Calculated properties

Formula; Space group; System; Functional; Remark; Result
Ru2O5; C2/m; -; DFT-PBEsol; -; formation enthalpy -0.90 eV per atom
Ti₂AuB₂; Cmmm, No. 65; -; PET-OMAD-S (machine-learned potential); -; compression modulus 187 GPa
delafossite silver aluminium oxide; R3̄m, No. 166; -0.8% equibiaxial strain in (0001); PET-MAD-S 1.6+D3(BJ) (machine-learned potential); -; "E_strain 1.740 meV per atom; mean in-plane normal stress in the tension-positive convention -3.280 GPa"
Hg₄Se₃S; Amm2, No. 38; at a pressure of 4 GPa; DFT-r2SCAN; -; calculated electronic band gap 0.00 eV
LaOsSi3; I4mm; -2% biaxial strain in the (001) plane; DFT-PBEsol; without LO-TO splitting; highest-frequency Γ mode without LO–TO splitting 418 1/cm
W₂IrRu; P4/mmm, No. 123; -; HSEsol; without LO-TO splitting; highest-frequency Γ mode without LO–TO splitting 225 1/cm
InAlSe2; Pnma; -; DFT-PBEsol; -; V/N 26.3 Å^3/atom
ScGa4AlAs6; P3m1; -; OFR2; -; V/N 23.4 Å^3/atom
SrMg₅P₄; P3̄m1, No. 164; -; SevenNet-0+D3(BJ) (machine-learned potential); -; formation enthalpy -0.82 eV per atom
KNbSe₃; R3̄, No. 148; -; HSE03; -; calculated direct band gap 1.600 eV
Cs₂SrCaBr₆; Fm3̄m, No. 225; -; DFT-PBEsol; -; compression modulus 21 GPa
RhAl₃; P6₃/mmc, No. 194; -; DFT-r2SCAN; -; DOS near EF (about ±0.2 eV) 0.170 states/eV per atom